First-principles data

Crystal; Symmetry; Theory; Density of states within about 0.2 eV of the Fermi level [states/eV per atom]
orthorhombic Cd4 S2 Se1 Te1; No. 47; PBEsol; 0.168